Computed values

HSE06 predicts that a rutile-type molybdenum(IV) oxide(110) slab (3.5 Å thick film) (remark: doubtful: it includes the strain energy of another functional's geometry) has a surface energy of 1.56 J/m².

LDA gives the (11-20) surface of SnC (space group R-3m) (3.5 Å film) a surface energy of 0.89 J/m².

r²SCAN+SOC predicts that the (100) surface of La4RuIr (space group Cmmm) (14.1 Å film) has a surface energy of 0.72 J/m².

PBEsol predicts that the (100) surface of Sr2CeO4 (space group Pbam) (6.1 Å film) has a surface energy of 1.15 J/m².

PET-OMAD-S (machine-learned potential) gives a ZnSr₄Ba(110) slab (space group P4/mmm) (8.5 Å thick film) a surface energy of 0.31 J/m².

PBEsol predicts that a Sc₆S₅(110) slab (space group C2/m) (5.2 Å thick film) has a surface energy of 1.26 J/m².

WC gives a GaIn₃Sc₂N₆(100) slab (space group C2/m) (14.4 Å thick film) (remark: doubtful: it includes the strain energy of another functional's geometry) a surface energy of 1.97 J/m².

PBEsol predicts that a RhGeTe(001) slab (space group Pbca) (11.5 Å thick film) has a surface energy of 0.88 J/m².

HSE06 gives a NaIBr₂(11-20) slab (space group P6₃/mmc) (11.5 Å thick film) a surface energy of 0.08 J/m².

HSE03 gives an In₃TiZr₄(100) slab (space group I4/mmm) (8.7 Å thick film) (remark: doubtful: it includes the strain energy of another functional's geometry) a surface energy of 1.49 J/m².

PBEsol predicts that the (110) surface of CsCl-type CaHg (space group Pm-3m) (13.1 Å film) has a surface energy of 0.66 J/m².

PBEsol gives a RhMnP(001) slab (space group Pnma) (7.0 Å thick film) a surface energy of 1.91 J/m².

N12 gives an In₂Pd₈La(010) slab (space group P-1) (6.2 Å thick film) (remark: doubtful: it includes the strain energy of another functional's geometry) a surface energy of 1.34 J/m².

PET-OMat-S (machine-learned potential) predicts that the (100) surface of La5Se4S (space group I4/mmm) (8.5 Å film) has a surface energy of 0.83 J/m².

r²SCAN gives an Ag₂GeSSe₂(010) slab (space group Cmc2₁) (3.6 Å thick film) a surface energy of 0.23 J/m².

r²SCAN gives a NiIr₂O₆(001) slab (space group P4₂/mnm) (13.9 Å thick film) (remark: doubtful) a surface energy of 2.62 J/m².

r²SCAN+SOC gives an In₄Sr₃Ge₂(110) slab (space group C2/m) (17.2 Å thick film) (remark: doubtful: it includes the strain energy of another functional's geometry) a surface energy of 0.68 J/m².

r²SCAN+rVV10+SOC predicts that a Sn₆MgBa₂(10-10) slab (space group P-3m1) (6.0 Å thick film) (remark: doubtful: it includes the strain energy of another functional's geometry) has a surface energy of 0.55 J/m².

LDA gives a Cd₂MgSe₃(10-10) slab (space group P-3m1) (10.3 Å thick film) (remark: doubtful: it includes the strain energy of another functional's geometry) a surface energy of 0.77 J/m².

PBEsol gives a CoY₃Te(110) slab (space group P2₁/m) (6.9 Å thick film) a surface energy of 1.21 J/m².

PBEsol gives a CuHf₂Ge(010) slab (space group P2₁/m) (7.5 Å thick film) a surface energy of 2.12 J/m².

r²SCAN+D3(BJ)-ATM predicts that the (11-20) surface of ZnO (space group R3m) (4.8 Å film) has a surface energy of 1.32 J/m².

PET-OMat-S (machine-learned potential) gives a Z-phase CrNbN(110) slab (10.6 Å thick film) a surface energy of 1.59 J/m².

r²SCAN predicts that an AlTlPo₂(100) slab (space group I4/mcm) (8.6 Å thick film) has a surface energy of 0.17 J/m².